DFT results

Task: estimate the r2SCAN meta-GGA result for Y$_2$PtO$_5$ in P3m1.
Answer: D$_{calc}$ 7.27 g cm⁻³, energy above the convex hull of competing phases 129 meV/atom and E$_{coh}$ 6.14 eV per atom

Task: estimate the r2SCAN+rVV10 result for GeTaSe4 in C2/m.
Answer: E$_f$ -0.5 eV per atom

Q: What does r2SCAN+U give for Ni2CoMoO6 in R3?
A: The maximum local magnetic moment is 2.55 μ_B, the magnetisation μ$_{0M}$ is 0.34 T and the energy advantage of parallel spin alignment over the best alternative arrangement is -8 meV per magnetic atom.

Task: estimate the HSEsol result for K$_2$ZnSb$_2$Te$_5$ in P2$_1$/m.
Answer: atomic volume 35 A^3/atom

Q: What does r2SCAN meta-GGA give for a (100) slab of NaLiRuNbO$_6$ in Pc (remark: may be polar)?
A: The specific surface energy is 0.8 J m⁻².

Q: What does r2SCAN meta-GGA give for Zn2GeN2 in P3m1?
A: The magnetic moment per atom is 0.0 Bohr magnetons per atom.

Task: estimate the r2SCAN+U result for Sm2Cu3O6 in C2/m.
Answer: E$_f$ -2.1 eV per atom

Task: estimate the r2SCAN meta-GGA result for LiCoSi in Pnma.
Answer: magnetic moment per atom 0.0 Bohr magnetons per atom

Q: What does r2SCAN meta-GGA give for orthorhombic Ca$_3$AsN?
A: The B$_0$ is 65 GPa.

Task: estimate the r2SCAN meta-GGA result for Rb$_2$Na$_2$InTi$_4$SbTe$_8$ in Cm.
Answer: atomic volume 31 A^3/atom

Task: estimate the r2SCAN meta-GGA result for TlCuF$_6$ in Fm$\bar{3}$m.
Answer: maximum local magnetic moment 1.19 μ_B, magnetisation μ$_{0M}$ 0.00 T and energy advantage of parallel spin alignment over the best alternative arrangement -90 meV per magnetic atom

Q: What does r2SCAN meta-GGA give for PrAsSe in P4/nmm?
A: The atomic volume is 25 A^3/atom.

Task: estimate the the learned potential PET-OMATPES, at its own relaxed structure and not DFT's result for MnGa$_2$ in P4/mmm.
Answer: V$_0$ (MLIP-relaxed structure) 16.48 A^3/atom, MLFF-predicted E$_{form}$ after MLFF relaxation -0.213 eV per atom and MLIP energy above competing phases (MLIP-relaxed structures) -1 meV/atom

Task: estimate the r2SCAN meta-GGA result for Ca$_2$Gd$_2$O$_5$ in P$\bar{3}$.
Answer: D$_{calc}$ 5.84 g cm⁻³, energy above the convex hull of competing phases 85 meV/atom and E$_{coh}$ 6.35 eV per atom

Task: estimate the r2SCAN+rVV10 result for the (010) surface of Fr2PtSb2 in Cmcm.
Answer: ionization potential 2.4 eV

Q: What does r2SCAN+rVV10 give for MgAuInS$_2$ in P4mm?
A: The magnetic moment per atom is 0.0 Bohr magnetons per atom.

Q: What does r2SCAN meta-GGA give for KLiO$_2$ in Pmmn?
A: The E$_f$ is -1.3 eV per atom.

Q: What does diffusion Monte Carlo on cohesion (with LDA's fixed nodes, against r2SCAN+rVV10) give for Be$_4$As$_2$S in P4$_2$/nmc?
A: The change in cohesive energy on going from DFT to diffusion QMC is -0.38 eV per atom.

Task: estimate the r2SCAN meta-GGA result for a (10$\bar{1}$2) slab of NaTi$_2$Se$_3$ in P6$_3$/mmc.
Answer: specific surface energy 0.6 J m⁻²

Task: estimate the r2SCAN meta-GGA result for half-Heusler TiNiGe in F-43m.
Answer: magnetic moment per atom 0.0 Bohr magnetons per atom

Task: estimate the r2SCAN meta-GGA result for AuInHfF$_6$ in P$\bar{1}$.
Answer: D$_{calc}$ 7.93 g cm⁻³, energy above the convex hull of competing phases 47 meV/atom, E$_{coh}$ 5.01 eV per atom and total density of states (TDOS) at E$_F$ 0.05 per eV per atom

Q: What does DFT-LDA give for ZrTiVMn3 in P63mc?
A: The atomic volume is 13 A^3/atom.

Q: What does r2SCAN meta-GGA give for a (010) slab of low-temperature Mn$_4$Al$_{11}$?
A: The specific surface energy is 1.4 J m⁻².

Q: What does r2SCAN+U give for Fe$_{11}$O$_{16}$ in P$\bar{4}$m2?
A: The E$_f$ is -1.6 eV per atom.

Q: What does r2SCAN+rVV10 give for MgSO$_3$·5H$_2$O in P$\bar{1}$?
A: The modulus of rigidity is 14 GPa and the Young's modulus of elasticity is 37 GPa.

Q: What does r2SCAN+rVV10 give for TiMoO4F2 in P1?
A: The B$_0$ is 36 GPa.

Q: What does HSE06 hybrid DFT give for Cs$_2$MnTe$_2$ in Ibam?
A: The calculated direct band gap is 3.35 eV.

Q: What does HSE06 hybrid DFT give for NiCm$_2$HfAs$_2$F$_4$ in P3m1?
A: The calculated direct band gap is 0.85 eV, the D$_{calc}$ is 10.00 g cm⁻³ and the energy above the convex hull of competing phases is 44 meV/atom.

Task: estimate the r2SCAN+U+rVV10 result for vanadium triiodide in P6$_3$/mcm.
Answer: atomic volume 36 A^3/atom

Q: What does r2SCAN+rVV10 give for Ru$_2$O$_3$(SO$_4$) in P$\bar{1}$?
A: The calculated electronic band gap is 0.1 eV.

Q: What does r2SCAN+U give for Co$_2$IBr$_3$ in C2?
A: The B$_0$ is 9 GPa.

Q: What does HSE06 hybrid DFT give for BaLa2Re4O12 in Amm2?
A: The atomic volume is 13 A^3/atom.